- Sn3Pd4MgSr2 (P-4m2, tetragonal): DFT-r2SCAN B/G ratio 6.76, transverse elastic wave velocity vt 1.27 km/s, mean sound speed 1.44 km/s, Debye temperature (ΘD) 151 K
- Ga3Zn4PdCa2 (P-4m2, tetragonal): DFT-r2SCAN B/G ratio 3.54